Computed values

| formula | symmetry | theory | result |
|---|---|---|---|
| C₆H₈N₂O₂ | P1̄ | r2SCAN meta-GGA | r2SCAN gap without the coupling 3.65 eV |
| Ag₂HgGeS₄ | Pc | r2SCAN meta-GGA | electrons per atom (filled shells, Ge 4p) 2.2; electrons per atom (filled shells, S 3p) 4.8; band centre from the valence band top (filled shells, S 3p) -2.99 eV |
| Rb₂OsCl₆ | I4/mmm | r2SCAN+rVV10 | sizes of spin moments (with spin-orbit coupling, Os) 1.06 μB |
| Rb₂Cu₃F₈ | C2/m | r2SCAN+U | nearest neighbours (Cu–F) 1.89 Å; nearest neighbours (Rb–F) 2.69 Å |
| BaCo₂Al₅ | Immm | r2SCAN meta-GGA | bulk modulus 60 GPa |
| Y₂Au₅F₂₁ | P2/c | r2SCAN meta-GGA | gap slope with pressure 29.2 meV/GPa; computed gap slope with log volume -0.93 eV; computed least direct gap slope with log volume -1.25 eV; hydrostatic bulk modulus 32.0 GPa |
| Sr₆CaSn(BO₃)₆ | R3̄ | r2SCAN meta-GGA | mean Bader charge (Sr) 1.66 e; mean Bader charge (Ca) 1.63 e; mean Bader charge (Sn) 2.61 e; mean Bader charge (B) 2.40 e; mean Bader charge (O) -1.59 e |
| Pt₈Sn | I4/mmm | r2SCAN meta-GGA | unscreened plasma energy of free electrons 5.91 eV; least unscreened plasma energy over polarisations 5.71 eV; plasmonic quality −ε1/ε2 at 633 nm 0.52; sunlight absorbed by an opaque piece 29 %; daylight through a 10 nm film 21 %; width of hyperbolic range 0.00 eV |